At the RPBE on rescaled r2SCAN geometries level, the Co-P pair (Co on Cu's site and P on Cu's site) in Cu (Fm-3m) (108-site supercell, 4.38 Å apart, on lattice sites 4.37 Å apart, sharing 2 host neighbours) (remark: the same calculation in r2SCAN missed its lab check on indium's pairs in Cu and Ag) shows an E_b (positive if bound) of 0.030 eV. At the r2SCAN+rVV10 level, a free-standing h-BN monolayer with one B vacancy and one Si atom on its surface (remark: barely checked against measurements) shows an atomic binding energy at the strongest binding site (free-atom reference, exothermic positive) of 11.87 eV and a lowest-energy-site energy relative to adsorption on the pristine layer of -11.12 eV. According to PBEsol on rescaled r2SCAN geometries, the pair of substitutional As on the Si site and off-centre substitutional C on the Ni site in orthorhombic Ni1 Si1 (Pnma, no. 62) (MnP-type, supercell with 96 lattice sites, 1.97 Å apart after relaxation, sites 2.26 Å apart in the perfect lattice, no host neighbours in common, C next to 3 Si and 1 Ni atoms) (remark: not checked against measurements; may include binding to the vacancy beside C; the interaction reaches far, so further shells and periodic images may matter) has an E_b (positive if bound) of -0.056 eV. According to PBEsol on rescaled r2SCAN geometries, the Ru_Al-H_i pair in cubic Al (Fm-3m, no. 225) (108-site cell, d_pair = 3.33 Å, 2 host neighbors in common, CN(H–Al) = 4) (remark: not checked against measurements) has an E_b (positive if bound) of 0.069 eV. According to rev-vdW-DF2 on r2SCAN+rVV10 geometries, one Hf atom on free-standing monolayer 1H-MoSe2 with O in place of one Se of the upper face (remark: the same calculation in r2SCAN+rVV10 missed its lab check; at its deepest site the atom has taken the place of one Mo, which it pushed off; a lower state that displaces an atom of the sheet isn't counted) has an E_sheet + E_free atom − E_sheet+atom at the most stable site of 4.38 eV and a most favorable site energy, adatom on the perfect sheet as reference of -2.27 eV. According to DFT (r2SCAN), the H_i–S_Ru defect pair in hexagonal Ru (P63/mmc, no. 194) (96-site cell, d_pair = 4.29 Å, 1 host neighbor in common, CN(H–Ru) = 6) (remark: not checked against measurements) has an E_b (positive if bound) of -0.003 eV. At the RPBE on r2SCAN+rVV10 geometries level, In adatom on free-standing single-layer 1H-MoS2 under 4% biaxial tensile strain, with one S vacancy in the top face and one in the bottom face as close as possible (remark: the same calculation in r2SCAN+rVV10 missed its lab check) shows an E_sheet + E_free atom − E_sheet+atom at the most stable site of 2.00 eV and a most favorable site energy, adatom on the perfect sheet as reference of -0.73 eV. According to RPBE on rescaled r2SCAN geometries, the defect pair of copper and off-center oxygen, each replacing one nickel atom, in cubic Al1 Ni1 (Pm-3m, no. 221) (CsCl-type structure, 108-site supercell) (remark: not checked against measurements; may include binding to the vacancy beside O) has a binding energy E_b in the most energetically favorable arrangement identified (positive values indicate attraction) of 0.039 eV.